the O-site N dopant in low-density a-InGaZnO₄ (4.75 g/cc) was studied in DFT-HSE06 (remark: a learned potential made the glass; not checked against measurements, and a related check on crystals missed), where its site-to-site standard deviation of the oxygen vacancy filling energy (from ½N₂, charge 0 → -1, E_F at the conduction band minimum) equals 0.63 eV.
F on O's site in amorphous In-Ga-Zn oxide (In:Ga:Zn = 4:2:3) was studied in HSE06 (relaxed in HSE06) (remark: a learned potential made the glass; not checked against measurements), where its site-to-site standard deviation of the oxygen vacancy filling energy (from ½F₂, charge 0 → +1, E_F at the conduction band minimum) equals 0.28 eV.